DFT results

r2SCAN+D3(BJ) run on C12H12S4 (P21/c), at 1 GPa finished: softest optical mode frequency at q = 0 (negative if unstable) = 23.39 cm^-1